DFT results

We ran DFT (r2SCAN) on a Zn atom (bonded to 3 O; to 4 O without the defect; 3.85 Å from the defect) at an O vacancy (charge 0; the missing O was bonded to 1 In and 3 Zn; nearest metals Zn at 1.6 Å, In at 1.6 Å, Zn at 2.3 Å, Zn at 3.0 Å and Zn at 3.1 Å) in low-density a-InGaZnO4 (ρ = 4.75 g/cm³) (remark: not checked against measurements; a learned potential made the glass; includes a lasting rearrangement of the glass; with the core hole its sign may differ) and found that its Zn 1s BE shift (initial state only) vs. mean Zn BE of the defect-free film is 0.04 eV and its Zn 1s binding energy shift in the initial-state approximation, relative to the same atom without the defect is 0.18 eV.